Crystal  Space group  Case  Functional  Remark  Result
Mo-Fe-Rh-Ni compound MoFeRhNi  I4̄m2  neutral Fe vacancy (V_Fe), 36-atom cell, from the pure elements  SOGGA11  doubtful: it includes the strain energy of another functional's geometry  E_f 1.15 eV
AgCrP2S6  P2/c  sheet, 1 layer  HSE03  not the ground state  CBM effective mass 1.06 mₑ
As₂GaIn₂Sb(100) surface  I4̄m2  10.7 Å film  r2SCAN  -  EA 4.10 eV
BiNa₂SbTe₄  P2/m  -  r2SCAN  -  calculated largest spacing between adjacent energy levels near the Fermi level 1.119 eV; calculated HOMO-LUMO energy gap ΔEHL 1.119 eV
Np-Co compound NpCo₂  Fd3̄m  -  PBEsol  doubtful  density of states N(E) averaged over approximately EF ± 0.4 eV 2.040 states/eV per atom
magnesium nickel oxide (Mg₄NiO₅)  C2/m  (100)-oriented surface, 4.3 Å film  PBEsol  doubtful  net magnetic moment μ 0.10 μB/atom
lithium thallium titanium chloride (LiTl₂TiCl₆)  R3̄  (101̄0)-oriented surface, 6.0 Å film  r2SCAN  -  highest spin magnetic moment among all atomic sites 0.867 Bohr magnetons
Si5C7  Pmm2  Bi substituting for Si (site 4 of 5), 1 in 20  HSE06  -  density of states N(E) averaged over approximately EF ± 0.4 eV 0.117 states/eV per atom
Mg-Zr-Ir compound Mg₂ZrIr₃  P2/m  Zr-site Hf (Hf_Zr), 1 in 8  LDA  -  density of states N(E) averaged over approximately EF ± 0.4 eV 0.318 states/eV per atom
Ti2TaZn6  P6/mmm  Au substituting for Zn, 1 in 18  PBEsol  -  ΔE_sub -0.33 eV
Au₄GeSb₃  Pm3̄m  Au-site Ni (Ni_Au) (next to 6 Sb), 1 in 16  HSE06  doubtful  ΔE_sub -0.51 eV
scandium orthotantalate(100) surface  Pmn2₁  7.8 Å film  r2SCAN  -  γ_surf 0.59 J/m^2
NiAu4  I4/m  -  r2SCAN  -  lattice constant a 6.422 Å; unit cell dimension c 3.925 Å; calculated density 17.37 g cm⁻³; ⟨dNN⟩ 2.795 Å; shortest interatomic distance 2.795 Å
elemental tantalum(001) surface  Im3̄m  14.8 Å film  HSEsol  -  density of states N(E) averaged over approximately EF ± 0.2 eV 0.796 states/eV per atom
AuK₅O₂Te  P4/mmm  neutral K vacancy (V_K) (10-fold site), 36-atom cell, from the pure elements  HSE06  doubtful: it includes the strain energy of another functional's geometry  E_f 2.81 eV
AlAs₂In₆Sb₅  Cm  neutral In vacancy (V_In) (site 3 of 6), 42-atom cell, from the pure elements  PBEsol  -  E_f 1.93 eV